Calculated properties

Cl dopant at the O site of amorphous In-Ga-O with cation ratio In:Ga = 3:1 by DD-PBE0 (remark: a learned potential made the glass; not checked against measurements; the sites that gave a value needn't be typical) → standard deviation over sites of the reaction energy of filling the O vacancy (from ½Cl2, charge 0 when empty and +1 when filled, Fermi level at the conduction band minimum) 0.39 eV